First-principles data

rev-vdW-DF2 run on dissociation of adsorbed BH₃ into adsorbed BH₂ and H on B-precovered Ru(0001) (23.6 B atoms per nm²), A = 1.02 nm² (remark: this method missed its lab check on clean surfaces' barriers; the surface itself rearranges; the layer rearranges into a lower form than its reference; the layer has a lower arrangement that the search missed; the saddle has no imaginary mode on a rigid slab; counts from the reactant's rearranged layer; the top may be too high, as its layer is in a higher form than the reactant's; the search may have missed a lower arrangement of the layer) finished: barrier height from the adsorbed reactant to the transition state = 0.31 eV